First-principles data

| Crystal | Symmetry | System | Functional | Average surface energy γ_avg of the Wulff particle [J m⁻²] | Percentage area of the main crystallographic form in the equilibrium habit [%] | Equilibrium crystal shape (ECS) flatness | Elongation of the Wulff shape | Sphericity Ψ of the equilibrium particle shape | E_f of a 5 nm nanoparticle [eV atom⁻¹] |
|---|---|---|---|---|---|---|---|---|---|
| monoclinic N5 Nb3 Zr1 | Cm | - | r²SCAN | 1.42 | 34 | 1.03 | 1.04 | 0.84 | -1.213 |
| aphthitalite (tripotassium sodium disulfate) | - | - | r²SCAN | 0.39 | 37 | 1 | 1.05 | 0.94 | -1.987 |
| orthorhombic La1 Ru2 Th1 | Pmmn | - | r²SCAN | 0.81 | 44 | 1.73 | 1.12 | 0.86 | -0.151 |
| MgZn2N2 | P-3m1 | face: (0 0 1) | PBEsol | 0.99 | 32 | 1.49 | 1 | 0.90 | -0.175 |